Within DFT-PBEsol, AgMgZn (space group Cmcm) (remark: doubtful: the cell and its end members may not have kept one structure) is found to have an energy of mixing from AgZn2 and AgMg2 in the P63/mmc structure of -64.03 meV/atom.